Simulation summary

Crystal; Symmetry; Functional; Average hole effective mass [m₀]
gallium(III) sulfide; P2_1; r2SCAN+rVV10, without spin-orbit coupling, averaged at 300 K, over all directions; 2.78
Mg15ZnS16; P-42m; r2SCAN, averaged at 300 K, over all directions; 1.86